DFT results

## Au2Ag7In2Sn (Amm2)
DFT (r2SCAN) results
remark: doubtful: it includes the strain energy of another functional's geometry
energy of mixing from Au2Ag7Sn3 and Au2Ag7In3 in the Amm2 structure: 3.234 meV/atom